Crystal; Space group; Case; Theory; Remark; Result
monoclinic HfO2; P21/c; Lu on Hf's site next to Nb on Hf's site, charge -1, spin 1/2, about C1 symmetry, nucleus: Hf with 7 O at 2.04 to 2.24 Å, 3.41 Å from the atom with the most spin; r2SCAN on HSE06 geometries; -; spin density integrated over the atom's Voronoi cell 0.007 electrons
zincblende SiGe; F4̄3m, no. 216; Sn_Ge–Va_Si, an ordered alloy, charge -1, spin 1/2, about Cs symmetry, nucleus: Ge with 3 Si at 2.40 to 2.46 Å and 1 Sn at 2.94 Å, 3.75 Å from the atom with the most spin; r2SCAN on HSE06 geometries; sensitive to the k-mesh; spin density integrated over the atom's Voronoi cell -0.030 electrons
hexagonal lanthana; -; point defect Y_La, charge +1, spin 1/2, about C1 symmetry, nucleus: La with 7 O at 2.33 to 2.80 Å, 2.8 Å from the atom with the most spin; PBEsol on HSE06 geometries; -; spin density integrated over the atom's Voronoi cell -0.005 electrons
4H-silicon carbide; -; point defect Moᵢ, 4H polytype, charge +3, spin 3/2, about C3v symmetry, nucleus: Mo with 6 C at 2.11 to 2.32 Å and 6 Si at 2.27 to 2.56 Å, part of the defect and with the most spin; PBEsol on HSE06 geometries; the ground state is unsure; spin density integrated over the atom's Voronoi cell 1.275 electrons
HZO; Pc, no. 7; F_O–Sr_Hf, polar orthorhombic phase, Hf and Zr in alternate (001) planes, charge 0, spin 1/2, on the O site with 2 Hf and 1 Zr at a mean 2.11 Å, about C1 symmetry, nucleus: F with 1 Zr at 2.15 Å, 1 Hf at 2.17 Å, 1 Sr at 2.25 Å and 1 O at 2.35 Å, part of the defect, 5.23 Å from the atom with the most spin; HSE06; "this charge is never the stable one; the defect's images may have set the spin's place"; spin density integrated over the atom's Voronoi cell 0.001 electrons
diamond cubic silicon; Fd3̄m, no. 227; S_Si–Niᵢ, charge +1, spin 1/2, about C1 symmetry, nucleus: Si with 4 Si at 2.35 to 2.36 Å, 4.64 Å from the atom with the most spin; HSE06; -; "spin density integrated over the atom's Voronoi cell 0.027 electrons; s contribution to the site's PAW-sphere spin magnetisation 0.004 electrons; net p-electron spin within the atom's projector augmented-wave sphere 0.007 electrons; d-projected spin magnetization within the atom's PAW sphere 0.001 electrons"
rutile SnO2; P42/mnm; Cu on Sn's site, charge 0, spin 3/2, about C2v symmetry, nucleus: Sn with 6 O at 2.05 to 2.08 Å, 3.69 Å from the atom with the most spin, mean of 4 alike; PBEsol on HSE06 geometries; the ground state is unsure; spin density integrated over the atom's Voronoi cell 0.002 electrons
cubic gallium arsenide; -; N_As–Si_Ga, charge 0, spin 1/2, about Cs symmetry, nucleus: Ga with 4 As at 2.45 to 2.48 Å, 6.7 Å from the atom with the most spin, mean of 2 alike; HSE06; "this charge is never the stable one; probably depends on the cell's size"; "spin density integrated over the atom's Voronoi cell 0.012 electrons; s contribution to the site's PAW-sphere spin magnetisation 0.006 electrons; net p-electron spin within the atom's projector augmented-wave sphere 0.004 electrons; d-projected spin magnetization within the atom's PAW sphere 0.001 electrons"
zincblende gallium phosphide; -; Si_Ga–Te_P, charge +1, spin 1/2, about C3v symmetry, nucleus: Ga with 4 P at 2.35 to 2.39 Å, 3.93 Å from the atom with the most spin, mean of 6 alike; r2SCAN on HSE06 geometries; this charge is never the stable one; spin density integrated over the atom's Voronoi cell 0.017 electrons
baddeleyite (zirconium dioxide); -; Cl_O–Nb_Zr, charge -1, spin 1/2, on the O site with 3 Zr at a mean 2.09 Å, about C1 symmetry, nucleus: Zr with 7 O at 2.11 to 2.31 Å, 3.02 Å from the atom with the most spin; HSE06; -; "spin density integrated over the atom's Voronoi cell -0.050 electrons; s contribution to the site's PAW-sphere spin magnetisation -0.004 electrons; d-projected spin magnetization within the atom's PAW sphere -0.036 electrons"
wurtzite AlN; P63mc; S on N's site next to Zr on Al's site, charge +1, spin 1/2, about Cs symmetry, nucleus: Zr with 4 N at 2.04 to 2.42 Å and 1 S at 2.44 Å, part of the defect and with the most spin; HSE06; -; "spin density integrated over the atom's Voronoi cell 0.581 electrons; s contribution to the site's PAW-sphere spin magnetisation 0.038 electrons; net p-electron spin within the atom's projector augmented-wave sphere -0.002 electrons; d-projected spin magnetization within the atom's PAW sphere 0.394 electrons; atomic f spin population ρf (PAW sphere) 0.001 electrons"
beta-silicon nitride; -; B_Si–Mg_Si, charge -2, spin 1/2, about Cs symmetry, nucleus: Si with 4 N at 1.72 to 1.74 Å, 3.36 Å from the atom with the most spin, mean of 2 alike; DD-PBE0 on HSE06 geometries; -; spin density integrated over the atom's Voronoi cell 0.000 electrons